r2SCAN+rVV10 predicts that the (100) surface of Ca3N2 in C2/m (12.1 Å film) has a computed band gap E_g of 0.68 eV. When bulk Ca3N2 (α, anti-bixbyite, Ia-3) is measured, the band gap is 1.55 eV.
DFT-PBEsol gives the (110) β-PtO2 surface (film thickness 9.5 Å) a surface formation energy of 1.29 J/m^2.
DFT-r2SCAN predicts that the (11-20) hexagonal Ti4AlC2S surface in #187 (film thickness 6.2 Å) has an average distance from each atom to its closest neighbor of 2.168 Å, a film thickness t from the outermost nuclear positions of 5.573 Å and a smallest interatomic separation of 1.994 Å.
DFT-PBEsol predicts that the (010) monoclinic NdH2O2Cl surface in #11 (film thickness 3.8 Å) has a surface formation energy of 0.36 J/m^2.
DFT-HSE06 predicts that a neutral In-on-Zn antisite in tetragonal Au2Zn2In in #127 (supercell of 30 atoms) has an average DOS within approximately ±0.4 eV of the Fermi level of 0.269 states/eV per atom.
DFT-PBEsol gives the (11-20) trigonal SrMgAg2Zn2 surface in #164 (film thickness 9.0 Å) (remark: doubtful) an average DOS within approximately ±0.2 eV of the Fermi level of 0.512 states/eV per atom.
vdW-DF-cx gives the (010) monoclinic SnGe5 surface in #11 (6.2-Å-thick slab passivated with hydrogen) an ionization potential (IP) of 4.56 eV.
vdW-DF-C09 predicts that a neutral Rb vacancy defect in tetragonal ordered RbMg0.5Cd0.5F3 in #123 (supercell of 40 atoms) (remark: doubtful) has a total spin moment m_s of the cell of 0.390 Bohr magnetons and a maximum local spin moment of 0.058 Bohr magnetons.
DFT-r2SCAN gives rhombohedral YBi3C6N12 in #146 (remark: doubtful) a hole effective mass m_h* harmonically averaged over directions of 1.859 m0.
DFT-PBEsol predicts that a neutral O interstitial in CsMnCl3 in Pm-3m (30-atom cell) has a total spin moment m_s of the cell of 0.000 Bohr magnetons and a maximum local spin moment of 4.312 Bohr magnetons.
DFT-PBEsol predicts that zinc-blende GaSb in F-43m has a length of lattice vector a of 6.111 Å. Experiment gives it a = 6.09 Å (cubic, single crystal).
DFT-PBEsol predicts that the (010) double perovskite Sr2LuNbO6 surface (film thickness 8.7 Å) has a CBM depth below vacuum of 2.75 eV.
DFT-HSE06 gives Mg4La2PtCu in Amm2 a computed band gap E_g of 0.00 eV.
mBEEF predicts that the (110) tetragonal V4Cr5 surface in #139 (film thickness 18.3 Å) (remark: doubtful: it includes the strain energy of another functional's geometry) has a surface formation energy of 2.98 J/m^2.
DFT-PBEsol predicts that Ge substituting for Ga (site 1 of 2) in monoclinic InGaAlP3 in #6 (1/4 substitution) (remark: doubtful) has a total spin moment m_s of the cell of 0.258 Bohr magnetons and a maximum local spin moment of 0.039 Bohr magnetons.
DFT-PBEsol predicts that monoclinic ordered Mg0.25Cd0.25Zn0.5Se0.5S0.5 in #8 has an electron effective mass m* of 0.13 m0.
BEEF-vdW predicts that the (101) tetragonal Hf4CuZn surface in #124 (film thickness 7.9 Å) has a WF of 3.95 eV.
PET-MAD-S 1.6 (machine-learned potential) predicts that tetragonal MgPt5Ag2 in #139 has a Voigt–Reuss–Hill shear modulus of 50.92 GPa, a Hill-averaged Young's modulus of 137.7 GPa, an elastic modulus C11 of 197.4 GPa, an elastic modulus C12 of 132.2 GPa, an elastic modulus C13 of 134.0 GPa and an elastic modulus C33 of 204.1 GPa.
DFT-PBEsol predicts that Ga substituting for Ni in tetragonal MgRh2NiN in #123 (1/6 substitution) has an energy of substitution of 0.27 eV.
DFT-HSE06 gives a neutral Fe-on-Pt antisite in Mn2FePt2Ni7 in Cmmm (24-atom cell, from the pure elements) (remark: doubtful: it includes the strain energy of another functional's geometry) a defect formation energy of 0.87 eV.
DFT-r2SCAN gives orthorhombic ordered W0.5Mo0.5GeSi in #38 a formation energy of -0.16 eV per atom.
rVV10 gives a two-dimensional crystal of tetragonal Pd5BiSe2 in #139 (2-layer) a computed band gap E_g of 0.00 eV.
DFT-HSE06 predicts that a neutral Te-on-Pb antisite (site 1 of 5) in monoclinic ordered PbSe0.75Te0.25 in #12 (supercell of 32 atoms) has a mean outward displacement of first-shell atoms from the defect site of 0.021 Å and a maximum atomic displacement in the host lattice of 0.447 Å.
DFT-PBEsol gives a neutral Se vacancy defect (next to 2 Mo and 1 Nb) in a sheet of NbMoSe4 (36-atom host supercell, chemical potentials taken from the elemental phases) a defect formation energy of 2.57 eV.